crystal, case, method, remark, O 1s core-level shift relative to the same atom in the defect-free structure [eV]
heterostructure of Al₂O₃ on 4H-SiC with (0001) substrate orientation, O atom (bonded to 3 Al at 1.81 to 1.96 Å; 4.8 Å from the defect's centre; 4.0 Å into the amorphous Al2O3 from the interface at the C face (000-1) of 4H-SiC) at an O vacancy (charge 0; 1.8 Å into the amorphous Al2O3 from the interface at the C face (000-1) of 4H-SiC) in a stack, HSE06 ΔSCF, atoms' shifts narrowly missed their lab check; one small model of the interface, 0.10